Computed values

At the DFT-HSE06 level, a Be atom occupying a B lattice site in SrB2S4 in P21/c (site 4e at 0.47 0.58 0.57) (remark: further charges may be stable) shows a (+/0) CTL above the VBM of 0.29 eV, a (+/0) CTL below the CBM of 3.54 eV, a (0/-) CTL above the VBM of 0.39 eV and a (0/-) CTL below the CBM of 3.44 eV.
According to r2SCAN with HSE06 band edges, a Cl atom occupying an O lattice site in B-tantalum pentoxide (site 4e at 0 0.1 0.25) (remark: further charges may be stable) has a (+/0) CTL above the VBM of 4.28 eV and a (+/0) CTL below the CBM of 0.41 eV.
At the DFT-HSE06 level, a C atom occupying an O lattice site in Te2SO7 in Pmn21 (site 4b at 0.24 0.91 0.87) (remark: further charges may be stable) shows a (4+/2+) CTL above the VBM of 1.67 eV, a (4+/2+) CTL below the CBM of 3.29 eV, a (2+/0) CTL above the VBM of 1.90 eV, a (2+/0) CTL below the CBM of 3.06 eV, a (0/2-) CTL above the VBM of 3.01 eV and a (0/2-) CTL below the CBM of 1.94 eV.
At the r2SCAN+rVV10 with HSE06 band edges level, Ge on B's site in h-BN in P63/mmc (remark: The perfect crystal gains by a distortion that a defect or a carrier set off in another calculation, so it is probably unstable at 0 K, and these numbers are for the undistorted form) shows a (+/0) CTL above the VBM of 2.02 eV, a (+/0) CTL below the CBM of 2.85 eV, a (0/-) CTL above the VBM of 2.85 eV and a (0/-) CTL below the CBM of 2.02 eV.